LAK on r²SCAN geometries gives a Ga atom (bonded to 4 O at 1.82 to 1.86 Å) in InGaZnO₄ (amorphous, quench rate = 3 K/ps) (pristine structure from quench run 4) (remark: such values missed their lab check; a learned potential made the glass; the sign means little, as η is near 1) a ⁷¹Ga quadrupole coupling constant (C_Q) of -14.5 MHz.
r²SCAN predicts that a Ga atom (bonded to 5 O at 1.86 to 2.01 Å) in amorphous In-Ga oxide (In:Ga = 1:1) (defect-free, quenched sample 2) (remark: such values missed their lab check; a learned potential made the glass) has a ⁷¹Ga quadrupole coupling constant (C_Q) of 9.3 MHz and an asymmetry parameter η of the electric field gradient tensor of 0.53.
r²SCAN with semicore states predicts that a Ga atom (bonded to 5 O at 1.88 to 2.06 Å) in amorphous InGaZnO_x (In/Ga/Zn molar ratio 4/2/3) (pristine structure from quench run 6) (remark: such values missed their lab check; a learned potential made the glass) has a ⁷¹Ga quadrupole coupling constant (C_Q) of 6.8 MHz.
r²SCAN gives a Ga atom (bonded to 4 O; 2.33 Å from the defect) at interstitial H (charge +1; as a hydroxyl; nearest metals Ga at 2.3 Å, Ga at 2.3 Å, Zn at 2.7 Å, In at 2.8 Å and Zn at 3.0 Å) in amorphous InGaZnO_x (In/Ga/Zn molar ratio 2/1/2) (remark: such values missed their lab check; a learned potential made the glass) a ⁷¹Ga quadrupole coupling constant (C_Q) of -12.8 MHz and an asymmetry parameter η of the electric field gradient tensor of 0.50.
LAK on r²SCAN geometries gives a Ga atom (neighbours O at 1.86, 1.86 and 1.87 Å; H at 1.53 Å; nearest metal Zn at 2.88 Å; 1.53 Å from the defect) at interstitial H (charge -1; as H on metal; nearest metals Ga at 1.5 Å, Ga at 2.3 Å, Zn at 2.5 Å, Zn at 3.0 Å and Ga at 3.1 Å) in amorphous InGaZnO_x (In/Ga/Zn molar ratio 1/1/4) (remark: such values missed their lab check; a learned potential made the glass; usually not the lowest form at this charge) a ⁷¹Ga quadrupole coupling constant (C_Q) of -24.0 MHz and an asymmetry parameter η of the electric field gradient tensor of 0.21.
LAK on r²SCAN geometries predicts that a Ga atom (neighbours O at 1.83, 1.86, 1.86 and 1.86 Å; nearest metal Zn at 2.87 Å; 2.44 Å from the defect) at interstitial H (charge +1; as a hydroxyl; nearest metals Ga at 2.4 Å, In at 2.5 Å, Zn at 2.8 Å, Ga at 2.9 Å and In at 3.4 Å) in amorphous In-Ga-Zn oxide (In:Ga:Zn = 2:2:1) (remark: such values missed their lab check; a learned potential made the glass) has a ⁷¹Ga quadrupole coupling constant (C_Q) of -12.7 MHz and an asymmetry parameter η of the electric field gradient tensor of 0.26.
LAK on r²SCAN geometries predicts that a Ga atom (bonded to 4 O; to 5 O without the defect; 2.37 Å from the defect) at an O vacancy (charge 0; the missing O was bonded to 3 In and 1 Ga; nearest metals In at 1.5 Å, In at 1.9 Å, Ga at 2.4 Å, In at 2.8 Å and Zn at 3.2 Å) in amorphous InGaZnO_x (In/Ga/Zn molar ratio 2/1/1) (remark: such values missed their lab check; a learned potential made the glass; includes a lasting rearrangement of the glass) has a ⁷¹Ga quadrupole coupling constant (C_Q) of 18.9 MHz.
LAK on r²SCAN geometries gives a Ga atom (bonded to 4 O at 1.84 to 1.93 Å) in amorphous Ga-Zn oxide (Ga:Zn = 5:1) (defect-free, quenched sample 1) (remark: such values missed their lab check; a learned potential made the glass) a ⁷¹Ga quadrupole coupling constant (C_Q) of 13.4 MHz.